formula; space group; method; mean Bader basin volume (Co) [Å³]; mean Bader basin volume (Fe) [Å³]; mean Bader basin volume (Pa) [Å³]; mean Bader basin volume (O) [Å³]
CoFe2PaO6; #7; r²SCAN+U; 9.8; 8.4; 15.1; 11.8